Computed values

cubic niobium phosphide (space group Fm3̄m, #225) / PET-OMAD-S (machine-learned potential) / ΔE relative to I41md: 422.3 meV/atom